DFT results

compound	system	method	remark	slab deformation energy [eV]	deformation energy of the adsorbate [eV]	adsorbate-surface interaction energy E_int at the adsorbed geometry [eV]	nonlocal correlation contribution to the adsorption energy (dispersion) [eV]
HNMe2 adsorbed on hydroxylated monoclinic HfO2(001), with 7.6 bridging OH per nm²	molecularly adsorbed at 0.95 per nm²	r²SCAN+rVV10	-	0.37	0.04	-1.61	-0.36
dried amorphous SiO2 with strained, exposed Si sites, 1.4 free OH/nm² and adsorbed Mo(CO)6	molecularly adsorbed at 0.69 per nm²	r²SCAN+rVV10	one small patch, and a learned potential made the glass; the surface is metastable, as it has a lower form	0.02	0.05	-0.74	-0.52
aniline adsorbed on fluorinated α-Al2O3(0001), with 15.3 bridging F per nm²	molecularly adsorbed at 0.73 per nm²	r²SCAN+rVV10	-	0.02	0.00	-0.53	-0.35